DFT results

Compound & Case & Functional & Bond length from Ag to the ligand's carboxyl O [Å] & Bond length from Ag to hydroxide [Å] \\
\hline
[Ag(C3H2O4)(OH)]2− in water & linear, singlet, ligand bound by 1 carboxyl O; ligand, in any protonation state: malonate & B3LYP-D4/C-PCM with no outer waters & 2.123 & 2.081 \\